We ran LAK on r2SCAN geometries on an O atom (bonded to 2 In and 1 Zn; 3.76 Å from the defect) at an O vacancy (charge +2; the missing O was bonded to 1 In, 1 Ga and 1 Zn; nearest metals Zn at 1.7 Å, In at 2.3 Å, Ga at 2.3 Å, Ga at 3.3 Å and Zn at 3.5 Å) in low-density amorphous structure of InGaZnO4 at 4.75 grams per cubic centimetre (remark: such values missed their lab check; a learned potential made the glass) and found that its ¹⁷O quadrupolar coupling constant C_Q is 5.13 MHz.